Computed values

* amorphous HfO2 with 6.7 OH per nm², Cl atom (bonded to Ge; accepting an H bond from O; one of 3 alike) of intact adsorbed GeCl4, coverage 0.84 per nm²: r2SCAN ΔSCF on r2SCAN+rVV10 geometries (remark: its lab check passed, but had no case like this; one small patch, and a learned potential made the glass; at best metastable, as a reacted form is lower) core-level Cl 2p3/2 binding energy (from the vacuum level of the adsorbate-free surface, calibrated to one measured line) 203.02 eV